With PBE, we obtain for the (10-10) surface of MgS (P63mc) (7.0 Å film) a mean NN distance of 2.397 angstrom, a film thickness (nucleus to nucleus) of 9.110 angstrom and a smallest interatomic separation of 2.369 angstrom.

Calculations on a neutral interstitial O atom (O_i) in HfSiC2 (Cmc21, No. 36) (biaxial ε_∥ = +1.5%, (10-10) plane in the ordered lattice's basis, cell size 32 atoms) with PBEsol yield a maximum atomic displacement in the host lattice of 0.392 angstrom.

With LDA, we obtain for the (11-20) facet of wurtzite aluminium nitride (6.3 Å thick film) an electron affinity (EA) of 3.39 eV. As measured, AlN (P63mc) has an electron affinity of 1.9 eV.

With SevenNet-0 (machine-learned potential), we obtain for Tl2ScAlF8 (I4/mmm, No. 139) an E_form of -3.10 eV atom⁻¹.